| Formula | System | Method | Remark | Result |
|---|---|---|---|---|
| a-InGaZnO$_{4}$ (6.9 OH/nm²) | reaction O-H* + HfCl4 → O-HfCl3* + HCl, 1.16 nm² cell, gas at 10 Pa | transition-state theory on ωB97M-V//r2SCAN+rVV10 | not checked against measurements; one patch of a glass that a learned potential made; the slab has a lower form | Arrhenius desorption energy E$_{des}$ of the gaseous product, T = 250 °C 0.35 eV; lg(k$_{des}$/s⁻¹) for gaseous product desorption, T = 250 °C 11.9 |
| amorphous Si2N2O with 1.7 NH2, 3.4 OH and 3.4 NH per nm² | reaction N-H* + BCl3 → N-BCl2* + HCl, 1.18 nm² cell, gas at 10 Pa | transition-state theory on r2SCAN+rVV10 | not checked against measurements; its edge-sharing tetrahedra may be unusually reactive; one patch of a glass that a learned potential made; the adsorbed by-product has given its proton to another atom; the slab has a lower form; with estimated vibrations | Arrhenius desorption energy E$_{des}$ of the gaseous product, T = 250 °C 0.55 eV; lg(A/s⁻¹), desorption of the gaseous product, T = 250 °C 16.0; lg(k$_{des}$/s⁻¹) for gaseous product desorption, T = 250 °C 10.6 |
| bare amorphous HfO$_{2}$ surface | reaction [C6H5N]H* + MoCl5 → [C6H5N]MoCl4* + HCl at a full inhibitor layer of aniline (bound by aniline → C6H6N* + H*; 1.7 per nm²), less one molecule per cell,, 1.19 nm² cell, gas at 10 Pa | transition-state theory on r2SCAN+rVV10 | not checked against measurements; an upper limit; one patch of a glass that a learned potential made; other bonds change too; the reference layer relaxed to a lower form; with estimated vibrations | Arrhenius desorption energy E$_{des}$ of the gaseous product, T = 400 °C 0.93 eV; lg(A/s⁻¹), desorption of the gaseous product, T = 400 °C 14.5; lg(k$_{des}$/s⁻¹) for gaseous product desorption, T = 400 °C 7.5 |
| amorphous SiO2 with 4.1 OH per nm² | reaction O-H* + Mo(MeCp)(CO)2(NO) → O-Mo(CO)2(NO)* + MeCpH (Mo(MeCp)(CO)2(NO) = dicarbonyl(methylcyclopentadienyl)(nitrosyl)molybdenum), 1.45 nm² cell, gas at 10 Pa | transition-state theory on ωB97M-V//r2SCAN+rVV10 | not checked against measurements; one patch of a glass that a learned potential made; the slab has a lower form | Arrhenius desorption energy E$_{des}$ of the gaseous product, T = 250 °C 0.92 eV; lg(k$_{des}$/s⁻¹) for gaseous product desorption, T = 250 °C 8.8 |